First-principles data

vanadium tantalum oxide VTaO$_4$ (space group No. 109), $\mathrm{Vac_{O}}^{×}$ defect (next to 2 Ta and 1 V), 36-atom simulation cell by r²SCAN+D3(BJ)-ATM → M$_{tot}$ per cell 14 μB, maximum spin magnetic moment on a single atom 1.841 μB
Sr$_2$OTe (space group No. 63), $\mathrm{Br_{Te}}$ defect, 1 out of 8 by r²SCAN+D4 (remark: doubtful) → M$_{tot}$ per cell 0.325 μB, maximum spin magnetic moment on a single atom 0.005 μB
MgVO3 (space group Cmcm), Zn substituting for V, 12.5% Zn by DFT (PBEsol) → M$_{tot}$ per cell 5 μB, maximum spin magnetic moment on a single atom 0.671 μB
magnesium zinc oxide MgZn$_7$O$_8$ (space group No. 8), $\mathrm{V_{Zn}}^{×}$ defect (site 1 of 5), 32-atom simulation cell by BLYP → M$_{tot}$ per cell 1.918 μB, maximum spin magnetic moment on a single atom 0.400 μB
SrSiO$_3$ (space group No. 221), $\mathrm{Cu_{Si}}$ defect, 1 out of 8 by DFT (PBEsol) (remark: doubtful: the moment doesn't fit the electron count, so bands are partly filled on this k-mesh) → M$_{tot}$ per cell 2.26 μB, maximum spin magnetic moment on a single atom 0.946 μB
Ga$_3$Al$_4$BN$_8$ (space group No. 8), $\mathrm{V_{N}}^{×}$ defect (site 2 of 6), 48-atom simulation cell by r2SCAN meta-GGA (remark: doubtful: the cell isn't fully relaxed) → M$_{tot}$ per cell 1 μB, maximum spin magnetic moment on a single atom 0.073 μB
fergusonite LaNbO$_4$ (space group No. 15), $\mathrm{Lu_{Nb}}$ defect, 1 out of 4 by DFT (PBEsol) → M$_{tot}$ per cell 2 μB, maximum spin magnetic moment on a single atom 0.391 μB
CsCuS (space group Cmcm), neutral Cs vacancy, 36-atom cell by r²SCAN+D4 → M$_{tot}$ per cell 1 μB, maximum spin magnetic moment on a single atom 0.078 μB
ilmenite-type ZnGeO$_3$, $\mathrm{Nb_{Ge}}$ defect, x_Nb = 12.5% by r2SCAN meta-GGA → M$_{tot}$ per cell 0.926 μB, maximum spin magnetic moment on a single atom 0.490 μB
indium gallium phosphide InGa$_4$P$_5$ (space group No. 160), $\mathrm{V_{Ga}}^{×}$ defect (site 2 of 4), 30-atom simulation cell by BLYP+D3(BJ) (remark: doubtful: the moment doesn't fit the electron count, so bands are partly filled on this k-mesh) → M$_{tot}$ per cell 0.596 μB, maximum spin magnetic moment on a single atom 0.214 μB
CdIn2O4 (space group I41/amd), Nb substituting for In, 1 in 8 by r²SCAN+D3(BJ) (remark: doubtful: the moment doesn't fit the electron count, so bands are partly filled on this k-mesh) → M$_{tot}$ per cell 1.187 μB, maximum spin magnetic moment on a single atom 0.577 μB
3R graphite (C), $\mathrm{P_{C}}$ defect, 1 out of 64 by rVV10 (remark: doubtful: the moment doesn't fit the electron count, so bands are partly filled on this k-mesh) → M$_{tot}$ per cell 0.555 μB, maximum spin magnetic moment on a single atom 0.039 μB
cesium gadolinium telluride CsGdTe$_4$ (space group No. 125), $\mathrm{Gd_{i}}^{×}$ defect, 24-atom simulation cell by r2SCAN meta-GGA (remark: doubtful) → M$_{tot}$ per cell 34.89 μB, maximum spin magnetic moment on a single atom 7.103 μB
intermetallic MoCuAl$_2$ (space group No. 123), $\mathrm{V_{Cu}}^{×}$ defect, 32-atom simulation cell by HSE06 hybrid DFT (remark: doubtful) → M$_{tot}$ per cell 4.992 μB
Ag$_4$SSe (space group No. 99), $\mathrm{Co_{Ag}}$ defect, 1 out of 16 by r2SCAN meta-GGA → M$_{tot}$ per cell 2 μB, maximum spin magnetic moment on a single atom 1.881 μB
orthorhombic CaZrO$_3$, $\mathrm{Er_{Ca}}$ defect, 1 out of 8 by DFT (PBEsol) → M$_{tot}$ per cell 2.084 μB, maximum spin magnetic moment on a single atom 2.349 μB